Computed values

compound; symmetry; case; functional; result
CsCl-type iron monosilicide; -; ε_[001] = -0.5%, uniaxial; MS2; "average DOS within approximately ±0.2 eV of the Fermi level 0.086 states/eV per atom; energy relative to the unstrained structure 0.138 meV/atom; applied uniaxial stress (σ > 0 for tension) -2.453 GPa"
Mn2RuAuSb2; P-4m2, No. 115; ε_[110] = +2%, uniaxial; rMS-RPBEl; "average DOS within approximately ±0.2 eV of the Fermi level 0.578 states/eV per atom; spin polarisation in the vicinity of the Fermi level 15.59 %; maximum spin magnetic moment on a single atom 3.974 Bohr magnetons; energy relative to the unstrained structure 1.533 meV/atom; applied uniaxial stress (σ > 0 for tension) 1.079 GPa"
Mn3Fe2Ni; P3m1, No. 156; -; LDA; "average DOS within approximately ±0.2 eV of the Fermi level 2.000 states/eV per atom; spin polarisation in the vicinity of the Fermi level 2.41 %; maximum spin magnetic moment on a single atom 2.586 Bohr magnetons"
TiVGe4; F222; -; GGA-PBEsol; average DOS within approximately ±0.2 eV of the Fermi level 0.445 states/eV per atom
W5V2; I4/mmm; -; optB88-vdW; average DOS within approximately ±0.2 eV of the Fermi level 0.517 states/eV per atom
1T-titanium(IV) telluride; P-3m1, No. 164; ε_[11-20] = -1%, uniaxial; HISS; "average DOS within approximately ±0.2 eV of the Fermi level 0.245 states/eV per atom; average vF 4.700 10⁵ m/s"
Ga3Al2PSb4; R3m; -3.6% uniaxial strain along [11-20]; LDA; average DOS within approximately ±0.2 eV of the Fermi level 0.027 states/eV per atom
ZrTiCo2; Fm-3m; -0.8% biaxial strain in the (111) plane; N12; "average DOS within approximately ±0.2 eV of the Fermi level 1.268 states/eV per atom; average vF 2.882 10⁵ m/s; spin polarisation in the vicinity of the Fermi level -4.40 %; maximum spin magnetic moment on a single atom 0.603 Bohr magnetons; energy relative to the unstrained structure 0.950 meV/atom; average in-plane stress (tensile positive) -1.074 GPa"